First-principles data

At the DFT-PBE level, scheelite-type KTcO$_4$ shows a total magnetic moment per atom of 0.0 μ_B/atom.
At the DFT-r2SCAN level, Sr$_4$HgCdPb$_2$ (R-3m) shows a total magnetic moment per atom of 0.0 μ_B/atom.
According to DFT-r2SCAN, NaLuOsH6 (F-43m) has a total magnetic moment per atom of 0.0 μ_B/atom.
At the DFT-PBE level, TbPd2Ge (Pnma) (remark: 4f moments left out) shows a total magnetic moment per atom of 0.0 μ_B/atom.